Computed values

Within PET-OMAD-S (machine-learned potential), MgO2Zn (No. 123) (+2% strain applied along the [100] axis) (remark: without LO-TO splitting) is found to have a top zone-centre optical mode of 513 cm-1.